## Cs3La3Te2S4 in P1
r²SCAN results
calculated density: 4.485 g/cm^3
avg. NN distance r_NN: 3.115 Å
lattice constant a: 7.730 Å
b: 7.755 Å
length of lattice vector c: 8.942 Å
mean Te–neighbor distance (3 nearest neighbors): 3.264 Å

## Ta4CuNi2 intermetallic in No. 65
r²SCAN results
calculated density: 14.56 g/cm^3
avg. NN distance r_NN: 2.552 Å
lattice constant a: 4.891 Å
b: 8.438 Å
length of lattice vector c: 5.001 Å
mean Cu–neighbor distance (4 nearest neighbors): 2.438 Å